Simulation summary

Mg3Pt7 intermetallic [C2/m, #12], (100) surface plane, 6.9 Å thick film
functional: r²SCAN
nearest-neighbor distance averaged over all atoms: 2.661 angstrom
film thickness measured between the outermost atomic centers: 5.465 angstrom
minimum distance between any two atoms: 2.590 angstrom

B2 GdAl
functional: rMS-RPBEl
theoretical bandgap energy: 0.00 eV

ordered Cd0.125Zn0.875Te [P3m1, #156], substitutional Al on the Zn site (site 5 of 7), 1 out of 21
functional: r²SCAN
a-axis lattice constant: 4.370 angstrom
c: 28.64 angstrom
mean distance between the dopant and its 4 nearest neighbours: 2.674 angstrom
change in average atomic volume: 0.759 %

SrPtAgGa2 intermetallic [P4/nmm, #129], (100) surface plane, 4.4 Å thick film
functional: r²SCAN-L
remark: doubtful: it includes the strain energy of another functional's geometry
surface energy γ: 0.85 J m⁻²

InGaAsSb [P2221, #17]
functional: PET-MAD-S 1.6 (machine-learned potential)
ΔHf: -0.28 eV per atom

scandium indium nitride (ScIn2N3) [Cc, #9]
functional: r²SCAN
a-axis lattice constant: 10.60 angstrom
cell parameter along the b axis: 6.126 angstrom
c: 6.644 angstrom

copper bismuth oxide (CuBiO2) [C2/m, #12]
functional: PBEsol
electron effective mass m*: 0.32 m_0

HfTaS2Se2 [C2/m, #12], substitutional P on the S site, 1 out of 12
functional: r²SCAN+D3(BJ)
a-axis lattice constant: 13.54 angstrom
cell parameter along the b axis: 3.545 angstrom
c: 6.167 angstrom
mean distance between the dopant and its 3 nearest neighbours: 2.474 angstrom
change in average atomic volume: 0.197 %

(10-10)-oriented Na6OTe2 surface [P-3m1, #164], 17.6 Å thick film
functional: HSE12s
IP: 4.91 eV

Ga3AlP2Sb2 [R3m, #160]
functional: r²SCAN+SOC
electronic DOS in a window of about ±0.4 eV centered on the Fermi energy: 0.035 states/eV per atom

Sr2GeO4 [P21/m, #11]
functional: HSE06
theoretical minimum direct band gap: 5.361 eV

PNO [Cc]
functional: rVV10
theoretical largest energy gap near the Fermi level: 5.156 eV
theoretical E_LUMO − E_HOMO: 5.156 eV